formula; functional; remark; thermochemical reaction threshold ΔE(0 K) [eV]
the gas-phase dissociative electron attachment e⁻ + IrCl3 → IrCl2⁻ + Cl; B2GP-PLYP-D3(BJ)//ωB97X-D3(BJ); not checked against measurements; -0.57